First-principles data

PET-OMAD-S (machine-learned potential) run on FeSi-type PtAl(110) surface, 10.4 Å film finished: surface energy = 1.83 J/m²
PET-OMat-S+D3(BJ) (machine-learned potential) run on lithium gallium sulfide (LiGaS₂) [R3m] finished: elastic constant C44 = 11.96 GPa
rev-vdW-DF2 run on TiSn2S4Se2 [P3m1], neutral Se vacancy (next to 3 Ti), 36-atom cell, from the pure elements finished: formation energy = 2.12 eV
optB88-vdW run on Sc-Ag compound ScAg₂ [I4/mmm] finished: calculated band gap = 0.00 eV